First-principles data

## Ta2MoS2Se4 in P3m1
vdW-DF2 results
DOS near EF (about ±0.2 eV): 0.635 states/eV per atom

## PbBe3S3Se in Pmm2
r2SCAN results
remark: doubtful
electron effective mass: 0.72 m0

## K2TeI6 (potassium hexaiodotellurate) in R-3, no. 148
LDA results
V/N: 39 Å³/atom

## SiSn in F-43m
TASK results
median of the optical transition energies: 3.989 eV

## ZrMnIrGe in F-43m
HSE06 results
bulk elastic modulus: 214 GPa

## zirconium titanium platinum silicide ZrTiPt2Si2 in P-4m2, no. 115
N12 results
computed minimum direct energy gap: 1.107 eV

## RbIBr6 in R-3m
AM05 results
harmonic average of the effective mass of holes over crystal directions: 0.154 m0

## cesium silver gold bromide Cs8AgAuBr6 in Immm, no. 71
r2SCAN results
electron effective mass: 0.62 m0

## TaPt3Se8 in C2/m, -1.6% uniaxial strain along [001]
rMS-RPBEl results
DOS near EF (about ±0.4 eV): 0.264 states/eV per atom

## ScGe2SbTe5 in P3m1, no. 156, 3 GPa
GW (G0W0@HSE06) results
remark: doubtful
computed E_gap: 0.4 eV

## intermetallic Mn5Fe2Pt3 in P4/mmm, no. 123
PET-OMat-S (machine-learned potential) results
remark: doubtful: it relaxed to a cell whose proportions differ from the given one's by over 8%
min. optical phonon freq. at Γ (imag. as negative): 53.91 1/cm

## intermetallic Rh4Pt6NiRu in P-1, no. 2, lattice fixed to that of Rh4Co6NiRu
HSE12s results
DOS near EF (about ±0.4 eV): 0.814 states/eV per atom

## intermetallic SrPdCu4 in P-6m2, no. 187, under biaxial strain of -1.5% in the (0001) plane
r2SCAN results
remark: doubtful: the k-mesh, or the interpolation on it, may be too coarse
DOS near EF (about ±0.2 eV): 0.272 states/eV per atom

## PdO2F in C2221, no. 20, +3% biaxial (010) strain at constant perpendicular cell length
LDA results
computed E_gap: 0.0 eV

## lithium barium copper arsenide LiBa2CuAs2 in P-6m2, no. 187
N12 results
bulk elastic modulus: 44 GPa

## Hg4SSe2Te in R3m, no. 160
Stillinger-Weber (force field) results
remark: without LO-TO splitting
highest phonon wavenumber at q = 0 (without LO–TO splitting): 330 1/cm

## strontium platinum boride SrPt2B2 in Fddd, no. 70
PET-OMat-S (machine-learned potential) results
formation enthalpy: -0.5 eV/atom

## Ra2SH2 in I4/mmm
LAK results
remark: doubtful
harmonic average of the effective mass of holes over crystal directions: 1.985 m0

## CO2 (carbon dioxide) in P42/mnm, no. 136, P41212 before optimization
LDA results
computed E_gap: 7.1 eV

## La2Sc2HfZrPt4 in C222
r2SCAN results
DOS near EF (about ±0.2 eV): 0.771 states/eV per atom

## Y2MnNi4Sb3 in P-4m2
PBEsol results
min. optical phonon freq. at Γ (imag. as negative): 39.09 1/cm

## CrFe3 in P-6m2
MEAM (force field) results
θD^el: 344.6 K

## intermetallic Mn2Co3Pt4Ni3 in P2/m, no. 10, under biaxial strain of +3% in the (001) plane
PBEsol results
unit cell dimension a: 5.409 Å
lattice parameter b: 2.731 Å
length of lattice vector c: 10.64 Å
density: 13.58 g/cc
mean nearest-neighbour (NN) spacing: 2.552 Å
smallest first-neighbour distance of nickel: 2.531 Å

## Au3CuInBi in P3m1
M06-SX results
DOS near EF (about ±0.2 eV): 0.288 states/eV per atom